DFT results

compound  case  functional  remark  result
amorphous InGaZnO4 with a low mass density of 5.53 g cm⁻³  H atom (of a hydroxyl; nearest O at 0.977 and 2.00 Å; its O has In at 2.18 Å (which has 5 O), In at 2.30 Å (5 O), In at 2.35 Å (6 O)) at interstitial H (charge +1; as a hydroxyl; nearest metals In at 2.6 Å, In at 2.6 Å, In at 2.7 Å, Ga at 2.8 Å and Ga at 2.8 Å)  LAK on r2SCAN geometries  such values missed their lab check, which had only other elements; a learned potential made the glass; includes a lasting rearrangement of the glass  C_Q(²H) 0.256 MHz; EFG asymmetry parameter η 0.06
bare Ru(0001)  H2O adsorbed on a full inhibitor layer of butylamine (bound by BuNH2 → C4H10N* + ½ H2; 2.5 per nm²), 1.57 nm² cell  r2SCAN+rVV10  this method missed its lab check on layers' densities and losses  energy change on adsorption of the intact molecule (negative if bound) -0.66 eV
ZrO2:Ti (Pca2₁, Ti on 12.5% of cation sites)  stress-free, one quasi-random Zr28Ti4O64 cell, uniform polarization reversal with the polar and spacer layers swapping roles  r2SCAN+rVV10  not checked against measurements; the band's highest image may be no saddle; another path to the same state is lower  polarization reversal barrier 58.1 meV per formula unit
oxygen vacancy with incorporated nitrogen near the interface between amorphous SiO2 and the amorphous InGaZnO4 beneath it  1.2 Å into the amorphous InGaZnO4 from interface 2  HISS  one site in one model; includes a wider rearrangement of the stack; a lower structure may be missing; not checked against measurements  E_b(N) at constant q = +2 (vs. free N atom, E_b > 0 means bound) 1.86 eV; binding energy E_b referenced to an isolated N atom, positive for a bound state, for the Fermi level at the valence band maximum of amorphous InGaZnO4 2.19 eV; binding energy of N relative to a free N atom (positive if bound), Fermi level at midgap of amorphous InGaZnO4 1.86 eV
cyclo[C(CH)CCHCHCH]* → cyclo[C(CH)CCCHCH]* + H* on Si-terminated PtSi(011) (b < a < c)  -  r2SCAN+rVV10//rev-vdW-DF2  the same calculation in rev-vdW-DF2 missed its lab check  transition-state energy relative to the adsorbed reactant 2.36 eV
near-interface H interstitial in Si3N4/Si(001)  0.3 Å into the Si from interface 2, bonded to 1 N at charge +1, bonded to 1 Si at charge -1, Fermi level at the VBM of Si, against H2 molecules  HISS  one site in one model; not checked against measurements  formation energy of the +1 charge state -0.59 eV; formation energy of the -1 charge state 0.94 eV
dissociative electron attachment to gas-phase HfF2(OH) forming OH⁻ and HfF2  -  CCSD(T)//ωB97X-D3(BJ)  not checked against measurements; the spin-orbit correction may lower a closed shell slightly too much  0 K thermochemical threshold energy 3.63 eV
180° DW on (100) in o-Hf0.5Zr0.5O2 (Pca21)  with the tetragonal pattern kept and the polar layers in register, cations ordered in planes that alternate along c, at -3% biaxial strain across the polar axis  HSE06 on r2SCAN+rVV10 geometries  not checked against measurements  theoretical energy gap (of a single domain, on the supercell's k-mesh) 5.6 eV; theoretical energy gap (with the walls, on the supercell's k-mesh) 5.3 eV; VBM position relative to the single-domain VBM 0.17 eV; CBM relative to the single-domain CBM -0.14 eV